Q: What does r²SCAN with HSE06 band edges give for an interstitial Ar atom in B4C (Cm) (under the most favourable growth conditions for the dopant, Δμ_Ar = 0 eV relative to the elemental phase) (remark: a lower state may be missing; the guest may have taken a host atom's site; not checked against measurements)?
A: The formation energy at the VBM for charge state +2 is 8.58 eV, the formation energy at the VBM for charge state 0 is 11.77 eV, the formation energy at the VBM for charge state -2 is 17.84 eV and the E_form (EF at midgap) is 11.77 eV.

Task: estimate the DFT (r2SCAN) result for cleavage through a sheet of interstitial H in the (111) plane of Ir (Fm-3m) (7.82 H per nm² or 1 per 2 primitive cells of the plane, neutral cell, cut between atomic planes 2.22 Å apart).
Answer: change in relaxed work of separation per H atom (bulk-to-surface segregation energy, negative if embrittling) -1.61 eV and relative change in relaxed cleavage energy compared with the pristine crystal -40.0 %

Q: What does HSE06 on r²SCAN geometries give for BP (F-43m) with Te on 6.25% of the P sites (2.7×10²¹ cm⁻³) (periodic array of neutral dopants, at the undoped r2SCAN lattice, no spin-orbit coupling) (remark: not checked against measurements)?
A: The VBM shift upon doping, with host-core alignment is -0.082 eV, the fraction of spectral weight preserved at the valence band edge is 98 %, the percentage contribution of tellurium to the valence band maximum (VBM) is 5.1 %, the energy shift of the bottom of the conduction band on doping, with the cores of the host atoms lined up is -0.230 eV, the CBM spectral weight is 99 % and the percentage contribution of tellurium to the conduction band minimum (CBM) is 8.7 %.

Q: What does transition-state theory on RPBE give for a single Nb adatom on Fe(100) (remark: the same calculation in r2SCAN+rVV10 missed its lab check on barriers; functionals disagree on its spin)?
A: The k_hop per path along the easiest direction (T = 25 °C) is 2.2e+06 s⁻¹, the k_hop per path along the easiest direction (T = 100 °C) is 3.4e+07 s⁻¹, the k_hop per path along the easiest direction (T = 250 °C) is 7.4e+08 s⁻¹ and the k_hop per path along the easiest direction (T = 400 °C) is 4.1e+09 s⁻¹.

Task: estimate the DFT (r2SCAN) result for Cl diffusing interstitially in ZrSi2 (Cmcm) (in its equilibrium configuration Cl kicks out a host Si and occupies its site, at the rate-limiting transition state for 3D diffusion, Cl coordinated by 2 Si and 3 Zr, host Si displaced off-lattice).
Answer: Cl LVM energy (lowest of 3 modes, fixed host) 35 meV, intermediate ħω of the three localized Cl modes in a rigid host lattice 45 meV and ħω_max of the three Cl modes (fixed host) 47 meV

Task: estimate the HSE06 on r²SCAN geometries result for an O atom (bonded to 1 In and 3 Zn; 3.48 Å from the defect) at interstitial H (charge +1; as a hydroxyl; nearest metals Zn at 2.6 Å, In at 2.6 Å, Ga at 2.6 Å, In at 2.7 Å and Zn at 2.8 Å) in amorphous InGaZnO4 (remark: such values missed their lab check; a learned potential made the glass; includes a lasting rearrangement of the glass).
Answer: C_Q(¹⁷O) -2.30 MHz

Task: estimate the r²SCAN+rVV10 result for a Si atom (in C6H17N2Si; bonded to 2 C and 2 N, and to N of the surface) of reacted SiMe2(NMe2)2 (split into C6H17N2Si (on N and Si) and H (on N)) on bare β-Si3N4 (0001) surface (adsorbed at an areal density of 0.67/nm²) (remark: the surface is metastable, as it has a lower form; other products may be lower).
Answer: distance from Si to its nearest bonded C neighbour 1.91 Å, longest Si–C bond length 1.96 Å, distance from Si to its nearest bonded N neighbour 2.06 Å, longest Si–N bond length 2.14 Å, adsorbate–surface Si–N bond length 1.89 Å and vertical distance above the highest heavy atom of the adsorbate-free surface 1.3 Å

Task: estimate the TASK on r²SCAN geometries result for β-Ga2O3 (space group C2/m) doped with 6.3×10²⁰ cm⁻³ V substituting for 1.67% of the Ga (neutral dopants periodically arranged on sites with 6-fold oxygen coordination, undoped lattice constants from r2SCAN, SOC omitted) (remark: not checked against measurements).
Answer: conduction-band velocity normalised to the undoped value, after correction for supercell folding, at the energy to which one electron per dopant would fill the band 0.98, Bloch spectral weight of the unfolded CB where EF would lie if each dopant donated one electron 98 %, proportion of conduction-band wavefunction weight on V sites at EF assuming one electron per dopant 0.7 % and percentage contribution of the replaced atom to the undoped conduction band, at the level it would fill to if each dopant gave one electron 0.9 %

Task: estimate the HSE06 + one-dimensional multiphonon theory result for a C-on-La substitution in hexagonal La2O3 (P-3m1) (total spin moment of 1 μB in the -4 charge state and 0 μB in the -5 charge state) (remark: the same atoms are lower as another defect; an unsure charge correction; the repulsion is overstated; such values missed their lab check badly, and real capture can be far faster).
Answer: electron trapping cross-section at 300 K, direct multiphonon mechanism, trap charge -4 before capture 6.5e-19 cm², electron trapping cross-section at 150 K, direct multiphonon mechanism, trap charge -4 before capture 3.5e-20 cm², electron trapping cross-section at 450 K, direct multiphonon mechanism, trap charge -4 before capture 2.4e-18 cm², Cn (300 K, direct multiphonon capture, defect charge q = -4 before capture) 7.4e-12 cm³/s and Ea of the electron capture cross section around 300 K, defect initially in charge state -4 0.09 eV

Q: What does PBEsol on r²SCAN geometries give for Na in solid solution in TaN (P-6m2) (element-rich limits at μi = μi(pure element) or where a vacancy formation energy reaches zero, other compounds neglected) (remark: the same calculation in r2SCAN missed its lab check; a structure wasn't relaxed in its final electronic state; this route is in doubt)?
A: The Ta-rich equilibrium activation enthalpy of diffusion via V_Ta, with its most stable site as the zero of energy is 5.88 eV and the activation energy for Ta-vacancy-mediated diffusion at equilibrium under N-rich conditions, referenced to the most stable site is 3.22 eV.

Task: estimate the HSE06 on r²SCAN geometries result for a Zn atom (bonded to 5 O; to 4 O without the defect; 3.52 Å from the defect) at an O vacancy (charge +2; the missing O was bonded to 3 In; nearest metals In at 2.4 Å, In at 2.5 Å, In at 3.0 Å, Zn at 3.1 Å and In at 3.2 Å) in In-Ga-Zn oxide (amorphous, 3:1:1 metal atomic ratio) (remark: such values missed their lab check; a learned potential made the glass).
Answer: C_Q (e²qQ/h) of ⁶⁷Zn 16.1 MHz

Q: What does r²SCAN on HSE06 geometries give for Au on Si's site next to Te on Si's site in diamond cubic Si (Fd-3m) (charge +1, spin 1, about C3v symmetry) (remark: the ground state is unsure)?
A: The combined contribution of all gold atoms to the net spin magnetisation is 0.33 electrons, the combined contribution of all silicon atoms to the net spin magnetisation is 1.66 electrons and the combined contribution of all tellurium atoms to the net spin magnetisation is 0.01 electrons.

Task: estimate the ωB97M-V//r²SCAN+rVV10 result for the reaction O-Ga(NMe2)2* + H2O → O-Ga(NMe2)(OH)* + HNMe2 (co-reactant's ligand exchange; following O-H* + Ga(NMe2)3 → O-Ga(NMe2)2* + HNMe2; the grafted Ga is bonded to one O and one OH of the surface) on hydroxylated (010) surface of β-Ga2O3 with terminal and bridging OH densities of 5.8 and 5.8 nm⁻², respectively (surface cell area 1.37 nm²) (remark: not checked against measurements).
Answer: binding energy before reaction (negative if bound) -0.89 eV, energy of reaction from isolated reactants to isolated products, at the best site identified -0.59 eV and energy change from separated reactants to products still adsorbed on the surface -0.82 eV

Task: estimate the G0W0@ωB97X-D3(BJ)//ωB97X-D3(BJ) result for gaseous MnBr(CO)5 (name: bromopentacarbonylmanganese) (remark: not checked against measurements).
Answer: ionization energy of occupied level 7, counted from the highest, degenerate levels grouped 15.4 eV, ionization energy of occupied level 8, counted from the highest, degenerate levels grouped 16.5 eV, ionization energy of occupied level 9, counted from the highest, degenerate levels grouped 17.0 eV, ionization energy of occupied level 10, counted from the highest, degenerate levels grouped 17.6 eV, ionization energy of occupied level 11, counted from the highest, degenerate levels grouped 19.6 eV and ionization energy of occupied level 12, counted from the highest, degenerate levels grouped 20.3 eV

Task: estimate the HISS result for a Mg-on-Hf substitution in ferroelectric orthorhombic HfO2 (total spin moment of 1 μB in the -1 charge state and 0 μB in the -2 charge state) (remark: one charge is never the lowest (negative U); from an extrapolated curve; such barriers missed their lab check, and real ones can be far lower).
Answer: classical hole trapping barrier from configuration-coordinate potential energy curves, defect charge -2 before capture 0.01 eV

Task: estimate the LC-ωPBE-D3(BJ)/SMD//B3LYP-D4 result for acidic Si–O hydrolysis (cluster: Si(GeH3)3-OH, model for: SiGe, etchant: aq. H3O⁺) (3 extra explicit H2O, [etchant] = 1 M, associative pathway) (remark: this method missed its lab check; the change with temperature is unreliable; probably too high, as the hydronium must stay beside the bond).
Answer: base-10 logarithm of the per-bond Eyring rate in s⁻¹ at 80 °C and an etchant concentration of 1 mol L⁻¹ 2.2 and base-10 logarithm of the per-bond Eyring rate in s⁻¹ at 160 °C and an etchant concentration of 1 mol L⁻¹ 2.5

Task: estimate the r²SCAN+rVV10 result for La in place of Hf at the 180° domain wall on (010) in polar orthorhombic (Pca21) Hf0.5Zr0.5O2 (with the tetragonal pattern kept and the polar layers in register, cations ordered in planes that alternate along c, at -1% biaxial strain across the polar axis, charge -1, defect at (0, 0, 0) of the non-polar parent's cell, one defect per 53 Å² of wall).
Answer: smallest La bond length, most stable domain-wall configuration 2.29 Å, QB(La), lowest-energy site at the wall 2.13 e, minimum La bond length in the lower-energy domain 2.22 Å and Bader atomic charge of La in the domain where it is most stable 2.14 e

Task: estimate the binary-encounter-Bethe (BEB) theory on G0W0 levels//ωB97X-D3(BJ) result for gaseous Nb(OMe)3 (name: trimethoxoniobium) (remark: not checked against measurements).
Answer: electron-impact ionization rate constant (Maxwellian EEDF, Te = 2 eV) 2.6e-15 m³/s, electron-impact ionization rate constant (Maxwellian EEDF, Te = 3 eV) 1.1e-14 m³/s, electron-impact ionization rate constant (Maxwellian EEDF, Te = 5 eV) 4.3e-14 m³/s and electron-impact ionization rate constant (Maxwellian EEDF, Te = 10 eV) 1.7e-13 m³/s

Q: What does dielectric-dependent range-separated hybrid r²SCAN give for one Al adatom on the S-terminated face of free-standing Janus MoSSe monolayer (2H phase) (remark: a charge is only barely stable)?
A: The stable defect charge q (EF = midgap) is 1 e, the highest thermodynamically stable charge state is 1 e and the q_min (stable charge states) is -1 e.

Q: What does RPBE on rescaled r²SCAN geometries give for decohesion between adjacent (0001) planes in Re (P63/mmc) (bulk interplanar distance at the cut d = 2.23 Å) (remark: not checked against measurements; in r2SCAN the structure is unstable, or nearly so, even before it's strained; may depend on the slab's thickness)?
A: The relaxed work of separation W_sep in the 1×1 surface cell (both surfaces combined) is 4.95 J/m².

Task: estimate the B2GP-PLYP-D3(BJ)//ωB97X-D3(BJ) result for the gas-phase dissociation W(PF3)4 → W(PF3)3 + PF3 (remark: not checked against measurements).
Answer: bond dissociation energy at 0 K 1.95 eV

Task: estimate the ωB97X-D3(BJ) result for the product complex of the gas-phase ligand exchange WH2Br3 + AlH3 → WH3Br2 + AlH2Br (doublet).
Answer: W–Br distance (bond broken in the reaction) 2.76 Å, Mayer bond index of the W-Br bond that the reaction cleaves 0.38, Al–H distance (bond broken in the reaction) 3.42 Å, Mayer bond index of the Al-H bond that the reaction cleaves 0.00, tungsten–hydrogen distance for the bond that the reaction forms 1.68 Å and Mayer bond order of the new W–H bond made by the reaction 0.90

Q: What does hybrid DFT (HSE06) give for Ir on Ge's site in Ge4Se3S (P-1) (an ordered alloy, on the 2i site with 1 S + 2 Se neighbours at a mean 2.53 Å) (remark: spin-orbit coupling matters here, and is left out; less sure for a partly filled d or f shell; a charge may not be stable)?
A: The (2−/3−) defect level above the top of the valence band is 1.21 eV and the (2−/3−) defect level below the bottom of the conduction band is 0.26 eV.

Q: What does harmonic transition-state theory on optB88-vdW//rev-vdW-DF2 give for the reaction RuCp2* → Ru(cyclo[CCHCHCHCH])(Cp)* + H* on Ru(0001) precovered with 7.5 CO per nm² (1.59 nm² surface supercell) (remark: the same calculation in rev-vdW-DF2 missed its lab check on clean surfaces' barriers; any barrier to entering the layer is left out; may be too fast, as any rise to the separated fragments isn't counted)?
A: The log10 of the unblocked reaction probability per gas-surface encounter at 300 °C (no blocking by the layer) is 0.0.

Task: estimate the RPBE//rev-vdW-DF2 result for Rh(CH2CHCH2)(CO) adsorbed on the Si-terminated (011) surface of MnP-type RhSi (axes b < a < c) with 6.3 Cl per nm² adsorbed beforehand (1.58 nm² surface supercell) (remark: the same calculation in rev-vdW-DF2 missed its lab check on clean surfaces; it binds differently on the clean surface).
Answer: weakening of adsorption relative to the clean surface (positive if weaker) 1.22 eV

Q: What does hybrid DFT (HSE06) give for an In dangling bond (backed by two As and two O) with added H near the interface of Al2O3 on In-terminated InAs(001) (1.0 Å below interface 1 on the InAs side, top Al2O3/cation-terminated InAs(001) interface) (remark: one site in one model; a lower structure may be missing; a form with H as a separate proton is probably lower; not checked against measurements)?
A: The H dissociation energy to an interstitial site 7.0 Å into InAs, EF at EV of InAs (positive if bound) is -1.4 eV and the H binding energy, interstitial reference 7.0 Å into the InAs (positive = bound), EF at the InAs midgap is -1.16 eV.

Q: What does PBEsol on HSE06 geometries give for a Mo-on-Ga substitution in hexagonal GaN (charge +1, spin 1, about C3v symmetry, nucleus: N with 4 Ga at 1.94 to 1.95 Å, 4.98 Å from the atom with the most spin, mean of 3 alike)?
A: The isotropic part of the nitrogen-14 hyperfine tensor is 1.06 MHz, the ¹⁴N anisotropic hyperfine constant b (A∥ = a + 2b) is 0.14 MHz, the CQ(¹⁴N) is 0.17 MHz and the site spin magnetisation (Voronoi-cell integration) is 0.005 electrons.

Q: What does transition-state theory on HSE06-D3(BJ)//r²SCAN+rVV10 give for the etch step *Ga + *PH2 + HCl(g) → *Ga-Cl + PH3(g) (HCl turning PH2 into PH3; once the site has reacted with 2 HCl) on bare (110) facet of GaP (surface unit cell of 1.25 nm²) (remark: not checked against measurements; a lower path may exist; the products lie above the transition state; the saddle may be that of another motion; this method's largest rise lies between other states)?
A: The log10 r (r in s⁻¹ per free site) from the gas phase at 1 Torr, 25 °C is -3.5, the log10 r (r in s⁻¹ per free site) from the gas phase at 1 Torr, 250 °C is -0.7 and the log10 r (r in s⁻¹ per free site) from the gas phase at 1 Torr, 600 °C is 0.9.

Q: What does PBEsol ΔSCF on r²SCAN+rVV10 geometries give for a surface Ni atom (bonded to H and 3 Si, and to Si of the adsorbate; 0.2 Å above the adsorbate-free surface's top heavy atom) beside intact adsorbed SiH2 on clean (010) face of orthorhombic NiSi (Pnma, shortest axis b) (adsorbed at an areal density of 0.89/nm²) (remark: its lab check passed, but had no case like this; the thin slab distorts; the surface is metastable, as it has a lower form; its calibration, in a metal, may not carry over; at best metastable, as a reacted form is lower; a bond of the surface opens)?
A: The Ni 2p3/2 core-level binding energy relative to EF (calibrated against one experimental peak) is 852.82 eV.

Task: estimate the r²SCAN+rVV10 result for the band of the skeletal bend at Si bonded to C and three O (mixed with the symmetric Si-O stretch of O bonded to two Si; the higher in wavenumber of 2 such; one mode per cell) at the reacting site after the step O-H* + SiPh(OMe)3 → O-SiPh(OMe)2* + MeOH on SiO2 (amorphous, surface OH: 4.1 nm⁻²) (1.5 nm² supercell) (remark: such values missed their lab check in r2SCAN+rVV10; one small patch, and a learned potential made the glass; the product may have lower forms; less sure, as it couples to atoms that were held).
Answer: vibrational frequency in the harmonic approximation 770 1/cm

Q: What does HSE06 ΔSCF on r²SCAN geometries give for a Ga atom (with a share of the trapped electrons; neighbours O at 1.91, 1.94 and 1.94 Å; nearest metal Ga at 2.44 Å; 1.54 Å from the defect) at an O vacancy holding one H (charge -1; as H on metal; the missing O was bonded to 2 Ga and 1 Zn; nearest metals Ga at 1.5 Å, Ga at 1.7 Å, Zn at 2.1 Å, Zn at 3.2 Å and Zn at 3.4 Å) in In-Ga-Zn oxide (amorphous, 1:1:2 metal atomic ratio) (remark: not checked against measurements; a learned potential made the glass; metals trap two of the electrons, and in HSE06 such forms are almost never as stable as charge +1; without the cell's charged background, about 0.2 eV higher per unit of positive charge)?
A: The Ga 2p chemical shift in binding energy, referenced to the average of all Ga sites in the defect-free film is -0.54 eV.

Task: estimate the r²SCAN+rVV10 result for a neutral O atom on P's site in clean GaP (110) (surface cell area 1.25 nm²) (remark: includes a rearrangement of the surface).
Answer: Bader charge of the O atom in the third atomic layer -1.30 e and atoms-in-molecules charge of O, fourth atomic layer -1.29 e